Simulation summary

At the ωB97M-V/SMD//B3LYP-D4 level, the fifth transition state in the aqueous cleavage of the Si-N bond of SiF3-NHSi(CH3)3 (a cluster model of SiCN) by water (helped by H3PO4) (3 further explicit waters, etchant at 1 mol/L, associative path; at this point: Si-N breaks) shows a Si-N Wiberg bond order (bond to the leaving group) of 0.07, a net atomic charge of the silicon centre from intrinsic atomic orbitals of 2.10 e and an IAO partial charge of the leaving nitrogen atom of -1.00 e.
According to PBEsol on HSE06 geometries, the sulfur–sulfur complex (S_N–S_N) in wurtzite AlN [P63mc] (charge -1, spin 1/2, about Cs symmetry, nucleus: S with 4 Al at 2.21 to 2.37 Å, part of the defect, 3.35 Å from the atom with the most spin) (remark: the isotropic part lacks core polarization) has an isotropic ³³S hyperfine constant of 2.92 MHz and a ³³S anisotropic hf interaction constant b (A_parallel = a_iso + 2b) of 0.07 MHz.
According to LAK on r2SCAN geometries, an In atom (bonded to 6 O; 3.27 Å from the defect) at an O vacancy with one H 2.6 Å away (charge -1; as H on metal; the missing O was bonded to 3 In; the metals nearest to the vacant site are In at 1.5 Å, In at 2.0 Å, In at 2.3 Å, Ga at 3.1 Å and Zn at 3.2 Å) in amorphous In-Ga-Zn oxide (In:Ga:Zn = 2:3:1) (remark: such values missed their lab check, which had only other elements; a learned potential made the glass; metals trap two of the electrons, and in HSE06 such forms are almost never as stable as charge +1; the sign means little, as η is near 1) has a ¹¹⁵In NMR quadrupolar coupling parameter C_Q of 148 MHz.
According to HSE06-D3(BJ)//r2SCAN+rVV10 with a CCSD(T) cluster correction, the reaction Si-H* + BEt3 → Si-BEt2* + C2H6 (ligand exchange on a hydrogen-ended surface) on H/Si(100)-(2×1) with one H at each end of every dimer (slab area 1.18 nm² per cell) (remark: not checked against measurements) has an E_ads before reaction (negative = bound) of -0.55 eV, a net energy change from isolated reactants to isolated products of -0.33 eV, a reaction energy from isolated reactants to adsorbed products (before desorption) of -0.54 eV and a desorption energy of the gas-phase product of 0.21 eV.
At the DFT (r2SCAN) level, an O atom (bonded to 2 Ga and 1 Zn; to 2 Ga without the defect; 3.22 Å from the defect) at an O vacancy holding two H (charge +2; as one H on metal and a hydroxyl; the missing O was bonded to 2 Ga and 1 Zn; nearest metals Ga at 1.5 Å, Zn at 2.4 Å, Ga at 2.5 Å, Zn at 3.1 Å and Zn at 3.3 Å) in amorphous ternary oxide containing gallium and zinc in a mole ratio of 1 to 1 (remark: such values missed their lab check; a learned potential made the glass) shows a ¹⁷O quadrupole coupling constant (C_Q) of 5.82 MHz and an electric-field-gradient (EFG) asymmetry η of 0.44.
According to rev-vdW-DF2, Hf(MeCp)2N adsorbed on Hf/N-terminated HfN(100) (remark: an adsorbate's ring lies on the surface, and has nearly left its metal) has a shortest adsorbate-to-substrate Hf–N bond distance of 2.23 Å, a minimum Hf-Hf bond length between adsorbate and surface of 3.01 Å, a shortest adsorbate-to-substrate C–Hf bond distance of 2.40 Å, a shortest adsorbate-to-substrate N–Hf bond distance of 1.99 Å, a maximum C-C bond length within the adsorbate of 1.51 Å and a longest intra-adsorbate Hf-C bond length of 2.60 Å.
According to r2SCAN on r2SCAN+rVV10 geometries, an unsupported 2-cation-layer (111) slab cleaved from ferroelectric o-HfO2 (Pca21) (bulk P along [001], 4 surface oxygen per face per 45 Å² cell replaced, each by 2 fluorine atoms) (remark: not checked against measurements; includes the effect of the field from its faces' net charge; it may have no barrier to the lower form; only metastable) has an excess energy normalised to surface area, averaged over both sides, taking the crystal and free HF and H2O at 0 K as zero of -0.844 J/m^2, an energy with respect to the bulk monoclinic (P21/c) phase and isolated HF and H2O molecules at 0 K of -529.9 meV per cation and an oxygen-to-fluorine substitution energy of the bare film per O replaced by 2 F (reactant HF, byproduct H2O, negative if favorable) of -1.547 eV.
According to RPBE//r2SCAN+rVV10, the etch step *AlF2 + *O + HF(g) + HF(g) → *AlF2-F + *O-H + HF(g) (HF splitting its H-F bond over AlF2 and O, with a second HF as the proton's relay) on fluorinated α-Al2O3(0001) with surface densities of 5.1 nm⁻² terminal F and 5.1 nm⁻² bridging F (supercell cross-section 1.37 nm²) (remark: not checked against measurements; a better way to the gas may need less; other bonds change too; the product isn't quite the equation's) has a desorption energy of the gas-phase product of 0.22 eV.
According to HISS, interstitial O near the Al2O3/Ga-terminated GaAs(001) interface (1.4 Å into the amorphous Al2O3 from interface 2, the lower cation-terminated (001) face of GaAs against Al2O3, bonded to 1 Al + 1 O at charge 0, bonded to 1 Al + 1 Ga at charge -2) (remark: one site in one model; one charge is only metastable; the same calculation in HSE06 missed its lab check) has an E(0/-2) − EV, with EV of GaAs of -0.18 eV.
At the hybrid DFT (HSE06) level, the sulfur–carbon complex (S_C–C_Si) in 4H-SiC (ground-state configuration in each charge state) (remark: not checked against measurements) shows a formation energy relative to the unstrained crystal at -1.5% hydrostatic volume strain, defect charge 0 of 28 meV, a formation energy relative to the unstrained crystal at +1.5% hydrostatic volume strain, defect charge 0 of -31 meV, a strain-induced shift in formation energy under -2% in-plane biaxial strain on (001), charge state q = 0 of 165 meV, a strain-induced shift in formation energy under +2% in-plane biaxial strain on (001), charge state q = 0 of -232 meV, a change in defect formation energy at -1% strain under uniaxial stress along [100] for charge state 0, most favorable orientation of -62 meV and a change in defect formation energy at +1% strain under uniaxial stress along [100] for charge state 0, most favorable orientation of -95 meV.
According to DFT (r2SCAN), Ti substituting for W at the coincidence interface of tetragonal WSi2(110) with Si-terminated 3C-SiC(111) (1 solute per 0.71 nm², 4:9 surface unit cell match, twist angle 0.2°, SiC strain -1.7% and -2.5%) (remark: not checked against measurements; an idealized interface, with no sites tried inside the SiC) has a segregation energy at the most stable site, relative to a substitutional site in bulk WSi2 (negative = favorable segregation) of -0.38 eV.
At the LAK on r2SCAN geometries level, an O atom (bonded to 1 Ga and 3 Zn; 2.83 Å from the defect) at an O vacancy (charge 0; the missing O was bonded to 2 Ga and 1 Zn; nearest metals Ga at 1.5 Å, Ga at 1.5 Å, Zn at 2.1 Å, Zn at 3.0 Å and Zn at 3.4 Å) in amorphous ternary oxide containing gallium and zinc in a mole ratio of 1 to 5 (remark: such values missed their lab check; a learned potential made the glass) shows a ¹⁷O quadrupole coupling constant (C_Q) of -2.14 MHz.
According to optB88-vdW on rev-vdW-DF2 geometries, an ordered monolayer of the thiol C6H5F9S (R-SH → RS* + ½ H2, R = 1H,1H,2H,2H-perfluorohexyl) on clean Co(0001) single-crystal surface (1-molecule cell, 2.72 molecules/nm²) (remark: not checked against measurements; noisy by about 0.05 eV) has a work function of the unfunctionalized surface of 5.23 eV.
At the PBEsol + harmonic transition-state theory on rescaled r2SCAN geometries and vibrations level, bromine hopping between interstitial positions in VSi2 [P6222] (kick-out configuration with Br in place of Si at the energy minimum, transport in the fastest direction, lying within the (001) plane) (remark: not checked against measurements; the lowest interstitial has a host atom off its site, which may take a high barrier to reach; in the undisturbed crystal it would dissolve less, bind to vacancies much more strongly and perhaps move faster; the small cell strains the saddle, raising its energy; most of the impurity would be trapped at vacancies, so a measured diffusivity would be lower) shows a log10 diffusivity (m²/s, T = 100 °C) of -28.4, a log10 diffusivity (m²/s, T = 400 °C) of -19.3, a log10 diffusivity (m²/s, T = 800 °C) of -15.0, an Arrhenius activation energy Ea of diffusion at 400 °C of 1.52 eV and a common logarithm of the diffusion frequency factor D₀ in m²/s at 400 °C of -7.8.
According to harmonic transition-state theory on optB88-vdW//rev-vdW-DF2, CH3C(CH)CH2(ads) → CH3C(CH)CH(ads) + H(ads) on Al/Cu-terminated θ-CuAl2(101) (remark: the same calculation in rev-vdW-DF2 missed its lab check on barriers; the surface itself rearranges) has a log10 of the forward rate coefficient in s⁻¹ at 200 °C of 0.9, a log10 of the forward rate coefficient in s⁻¹ at 300 °C of 3.1, a log10 of the forward rate coefficient in s⁻¹ at 400 °C of 4.6 and a common logarithm of the rate constant of the back reaction in s⁻¹ per site, at 300 °C and unit coverages of 4.5.
According to transition-state theory on ωB97M-V//r2SCAN+rVV10, the reaction O-SnMe3* + H2O → O-SnMe2(OH)* + CH4 (co-reactant's ligand exchange; following O-H* + SnMe4 → O-SnMe3* + CH4; the grafted Sn is bonded to one O of the surface) on β-phase Ga2O3(010) surface after hydroxylation, with areal densities of 5.8 nm⁻² for terminal OH and 5.8 nm⁻² for bridging OH (periodic surface cell, 1.37 nm²) (remark: r2SCAN+rVV10 missed its lab check on barriers) has a log10 k_ads→TS (k in s⁻¹) at 300 °C of -0.1 and a log10 k_ads→TS (k in s⁻¹) at 400 °C of 1.7.
At the hybrid DFT (HSE06) level, N replacing O near the interface of a SiO2 overlayer on Si3N4 (site in the amorphous SiO2 film, 1.4 Å off interface 2, CN = 2 (Si)) (remark: one site in one model) shows a net spin magnetic moment in charge state 0 of 1 μB, a d_min of the N atom (bond to Si, q = 0) of 1.714 Å, a q_IAO(N), charge state 0 of -0.78 e and a Hirshfeld spin moment of the N atom carrying the most spin, charge state 0 of 0.71 μB.
At the DFT (PBEsol) level, niobium cluster (n = 2) on a bare TiN(111) substrate with an titanium-terminated surface (minimum-energy surface-parallel geometry) (remark: includes a change of the slab's own moment; the program warned about an electronic state; the slab's magnetism may be an artefact) shows a d_min(Nb-Nb) in the cluster of 2.27 Å, a nearest-neighbour distance to surface Ti of 2.53 Å, a cluster charge by Bader (QTAIM) partitioning of -0.90 e, a cluster net spin magnetic moment from Hirshfeld analysis of 0.0 μB and an E_adh (vs. isolated cluster at its as-adsorbed geometry, positive if bound) of 8.71 eV.
At the optB88-vdW//rev-vdW-DF2 level, the reaction AlH3(N(CH3)3)* → AlH2(N(CH3)3)* + H* on Rh(111) precovered with 1.9 acac per nm² (1.57 nm² cell, acac: acetylacetonate) (remark: the same calculation in rev-vdW-DF2 missed its lab check on clean surfaces' barriers; the clean surface's cell may differ in width) shows a transition-state energy relative to that on the clean surface, both referenced to the gas phase of 0.26 eV.
At the HSE06-D3(BJ)//r2SCAN+rVV10 level, the reaction La(OH)2* + F* + H2O(g) → La(OH)3* + HF(g) at a top La atom (originally bonded to 9 F) on LaF3(0001) (1.33 nm² cell) (remark: not checked against measurements) shows a reaction energy of ligand uptake of 0.68 eV.
According to LAK on r2SCAN geometries, an O atom (bonded to 1 Ga and 2 Zn; 3.65 Å from the defect) at an O vacancy (charge +2; the missing O was bonded to 1 In, 1 Ga and 1 Zn; nearest metals Ga at 2.4 Å, In at 2.5 Å, Zn at 2.6 Å, Ga at 2.8 Å and Zn at 3.3 Å) in low-density amorphous structure of InGaZnO4 at 5.24 grams per cubic centimetre (remark: such values missed their lab check; a learned potential made the glass) has a ¹⁷O quadrupole coupling constant (C_Q) of 3.07 MHz.
According to r2SCAN+rVV10//rev-vdW-DF2, the reaction Ni(Me-amd)2(g) + 7 CH3CH2OH(g) → Ni(s) + 7 CH2CHOH(g) + 2 N2(g) + 8 CH4(g) (Me-amd: N,N'-dimethylacetamidinate) (remark: this method missed its lab check, putting depositions too far uphill) has an electronic reaction energy ΔEr of 2.32 eV, a ΔrG at 200 °C, pi = 1 bar for every gas of -4.65 eV, a ΔrG at 300 °C, pi = 1 bar for every gas of -5.90 eV and a ΔrG at 400 °C, pi = 1 bar for every gas of -7.14 eV.
According to DFT (r2SCAN), substitutional Ti (for Cu) at the Al-terminated θ-CuAl2 (001) ‖ TiN (001) coincidence-site interface (1 solute per 0.72 nm², 1:4 surface unit cell match, twist angle 0°, TiN strain 0.3% and 0.3%) (remark: not checked against measurements; an idealized interface, with no sites tried inside the TiN; may depend strongly on the coverage) has a bulk-to-surface segregation energy (substitutional in CuAl2 to the TiN fracture face, negative when the surface is preferred) of 2.15 eV.
At the rev-vdW-DF2 level, the reaction SiH3N(CH3)2* → N(CH3)2* + SiH3* on Si-terminated TaSi2(10-12) precovered with 3.9 N(CH3)2 per nm² (cell cross-section 1.53 nm^2) (remark: this method missed its lab check on clean surfaces' barriers; the barrier may be far too high, as the path may not begin at the reactant's lowest pose; the layer rearranges into a higher form than its reference, and a lower one may exist; a lower path, on which other bonds change too, may exist; it binds differently on the clean surface) shows a transition-state energy relative to that on the clean surface, both referenced to the gas phase of 2.12 eV.